Calculated properties

Gd- and F-doped o-Hf0.5Zr0.5O2 (Pca2₁), Gd on 6.25% of cation sites and F on 3.12% of anion sites, stress-free, one quasi-random Hf15Zr15Gd2O62F2 cell / LDA / mean strain-clamped static permittivity, electronic plus ionic 22.5 / κ along the long axis a (static, fixed strain) 19.8 / low-frequency dielectric constant along [010], clamped cell 24.3 / static dielectric constant along the polar c axis at fixed strain 23.4
Hf0.5Zr0.5O2:Ce (3.12 cat%) in the monoclinic P21/c phase, stress-free, one quasi-random Zr16Hf15CeO64 cell / r2SCAN+rVV10 / mean strain-clamped static permittivity, electronic plus ionic 19.0 / minimum principal value of the static relative permittivity tensor at fixed strain 15.7 / intermediate principal component of the static permittivity tensor (clamped) 19.8 / highest principal component of the static clamped-strain permittivity 21.6
perovskite-type SrTiO3, (001) film clamped to the lattice of SrMoO3, space group Ima2, pseudocubic axes a ≤ b, single domain at 0 K and fixed strain / r2SCAN+rVV10 with PBEsol's Born charges and ε∞ (remark: this method missed its lab check; the cell is polar, so this may be a frozen ferroelectric's response; omits the quantum motion that keeps real SrTiO3 non-polar) / directionally averaged static relative permittivity εr 93.4 / static dielectric constant εs normal to the film plane 118 / static relative permittivity along the a axis 80.9 / static relative permittivity along the b axis 80.9 / static εr along c 118
Lu-substituted m-phase HfO2 (P21/c) with a Lu cation fraction of 6.25% and a compensating O-vacancy fraction of 1.56%, stress-free, one quasi-random Hf30Lu2O63 cell / r²SCAN / mean strain-clamped static permittivity, electronic plus ionic 17.4 / minimum principal value of the static relative permittivity tensor at fixed strain 14.5 / intermediate principal component of the static permittivity tensor (clamped) 18.1 / highest principal component of the static clamped-strain permittivity 19.5
monoclinic (P21/c) HfO2 with Y on 12.5% of the cation sites and compensating vacancies on 3.12% of the O sites, with the dopants clustered on neighbouring sites, stress-free, Hf28Y4O62 cell / LDA / mean strain-clamped static permittivity, electronic plus ionic 16.8 / minimum principal value of the static relative permittivity tensor at fixed strain 14.5 / intermediate principal component of the static permittivity tensor (clamped) 17.2 / highest principal component of the static clamped-strain permittivity 18.9
B-doped rutile TiO2 with 2 B replacing Ti and 1 O vacancy per 12 formula units, lowest arrangement found, stress-free, space group P1, the ideal rutile cell's axes a ≤ b, single domain at 0 K and fixed strain / GGA-PBEsol (remark: the same calculation in r2SCAN+rVV10 missed its lab check; the rutile cell is partly reconstructed; the rutile cell can't hold a distortion that may lower it; the cell is polar, so this may be a frozen ferroelectric's response; undoped rutile TiO2 comes out much too soft) / directionally averaged static relative permittivity εr 83.8 / static relative permittivity along the a axis 69.7 / static relative permittivity along the b axis 88.0 / static εr along c 93.7
Fe-doped tetragonal (P42/nmc) HfO2 with Fe on 12.5% of cation sites and compensating vacancies on 3.12% of O sites, stress-free, one quasi-random Hf28Fe4O62 cell / r2SCAN+rVV10 (remark: this method missed its lab check; the tetragonal cell is distorted, and is tetragonal only on average) / mean strain-clamped static permittivity, electronic plus ionic 25.5 / minimum principal value of the static relative permittivity tensor at fixed strain 21.7 / intermediate principal component of the static permittivity tensor (clamped) 26.4 / highest principal component of the static clamped-strain permittivity 28.3
perovskite SrTiO3 with 1 Hf for Ti in 4 formula units, (001) film at +2% biaxial strain, space group P1, pseudocubic axes a ≤ b, single domain at 0 K and fixed strain / GGA-PBEsol (remark: the same calculation in r2SCAN+rVV10 missed its lab check; for one orientation of the dopants; the cell is polar, so this may be a frozen ferroelectric's response; omits the quantum motion that keeps real SrTiO3 non-polar) / directionally averaged static relative permittivity εr 64.8 / static dielectric constant εs normal to the film plane 77.6 / static relative permittivity along the a axis 56.4 / static relative permittivity along the b axis 60.3 / static εr along c 77.6